KPaS3 (R-3)
functional: r2SCAN+rVV10
ab-plane hole mass: 1.5 m_0
m*$_{h}$,∥c: 14 m_0

I4K2Pd (I4/mmm)
functional: r2SCAN+rVV10
ab-plane hole mass: 0.55 m_0
m*$_{h}$,∥c: 4.6 m_0

C$_{14}$H$_{12}$N$_{2}$O$_{4}$ (P$\bar{1}$)
functional: r2SCAN+rVV10
hole effective mass at 2° from the normal to the bc plane: 15 m_0
effective mass of holes at 3° to the b-axis: 31 m_0

FeP3O9 (P-1)
functional: r2SCAN+U
hole effective mass at 12° from the c* axis: 6.3 m_0
m$_{h}$* at 4° from [110]: 8.5 m_0
m$_{h}$* at 11° from [1$\bar{1}$0]: 34 m_0

LuSeI (Pmmn)
functional: r2SCAN+rVV10
effective hole mass parallel to a: 0.36 m_0
b-axis hole mass m$_{h}$,b: 0.72 m_0
m*$_{h}$,∥c: 1.4 m_0

Na$_{3}$Co$_{3}$MnO$_{8}$ (R$\bar{3}$m)
functional: r2SCAN+U
ab-plane hole mass: 6.2 m_0
m*$_{h}$,∥c: 5.4 m_0

TlCuUS$_{3}$ (Cmcm)
functional: r²SCAN
m*$_{h}$,∥c: 4.8 m_0
effective hole mass parallel to a: 8.0 m_0

C$_{20}$H$_{16}$N$_{4}$O$_{16}$Yb$_{2}$ (P$\bar{1}$)
functional: r2SCAN+rVV10
b-axis hole mass m$_{h}$,b: 2.3 m_0
hole band mass in a direction inclined at 9° to [100]: 18 m_0

CsK2NbO4 (I-42m)
functional: r²SCAN
ab-plane hole mass: 8.5 m_0
m*$_{h}$,∥c: 26 m_0

Rb$_{2}$LiMnBr$_{5}$ (Cmc2$_{1}$)
functional: r2SCAN+U+rVV10
effective hole mass parallel to a: 3.0 m_0
b-axis hole mass m$_{h}$,b: 9.3 m_0

K$_{3}$La$_{3}$CeS$_{8}$ (R$\bar{3}$m)
functional: r2SCAN+rVV10
ab-plane hole mass: 2.8 m_0
m*$_{h}$,∥c: 14 m_0

Na3Tl3VBr8 (R-3m)
functional: r2SCAN+U+rVV10
ab-plane hole mass: 6.0 m_0
m*$_{h}$,∥c: 3.6 m_0

hexagonal K$_{2}$SiF$_{6}$
functional: r²SCAN
ab-plane hole mass: 17 m_0
m*$_{h}$,∥c: 27 m_0

C3H5N5O3Zn (Cc)
functional: r2SCAN+rVV10
b-axis hole mass m$_{h}$,b: 7.6 m_0
effective hole mass parallel to a: 9.6 m_0
m$_{h}$* (⊥ ab plane): 28 m_0

Cs$_{4}$CuGe$_{2}$O$_{7}$ (P$\bar{1}$)
functional: r²SCAN
effective hole mass parallel to a: 26 m_0

MgCrV(PO$_{4}$)$_{2}$(OH)$_{2}$ (P$\bar{1}$)
functional: r2SCAN+U
m$_{h}$* at 13° from [111]: 5.5 m_0
effective mass of holes at 7° to the b-axis: 6.3 m_0